DFT results

PBEsol+DMFT run on Nb2C in Pnnm finished: largest persistent d-electron local moment in the paramagnet = 0.053 Bohr magnetons, maximum instantaneous local moment of a d shell = 1.687 Bohr magnetons, quasiparticle mass enhancement = 1.076
PET-OMat-S (machine-learned potential) run on Ga5Ni2RhRu2 in R-3m, +0.5% [0001] uniaxial strain finished: V/N = 13.4 Å³/atom